First-principles data

crystal & symmetry & theory & result \\
\hline
La4 N2 Se3 & Pnma, no. 62 & r2SCAN+rVV10 & hole mass (along a) 0.33 m_e; hole mass (along c) 3.6 m_e; hole mass (along b) 3.8 m_e \\
B1 Cl1 F4 Hg1 & C2/m, no. 12 & r2SCAN+rVV10 & hole mass (along b) 0.80 m_e; hole mass (along a) 8.2 m_e \\
C17H18N2O2 & P-1, no. 2 & r2SCAN+rVV10 & hole mass (along a) 4.8 m_e \\
Ca3Mo2Si4O14 & C2/c & r2SCAN+U & hole mass (along c) 2.7 m_e \\
In1 K4 S8 Y3 & R-3m, no. 166 & r2SCAN+rVV10 & hole mass (in the ab plane) 0.77 m_e; hole mass (along c) 4.0 m_e \\
La2 Mn2 Se5 & Ima2, no. 46 & r2SCAN+rVV10 & hole mass (along c) 0.23 m_e; hole mass (along b) 0.75 m_e \\
Na3Al2(PO4)2F3 & Cmc21 & DFT-r2SCAN & hole mass (along c) 1.8 m_e; hole mass (along b) 1.9 m_e \\
Ag1 Al2 Cu1 Te4 & I-42m, no. 121 & r2SCAN+rVV10 & hole mass (in the ab plane) 0.50 m_e; hole mass (along c) 0.57 m_e \\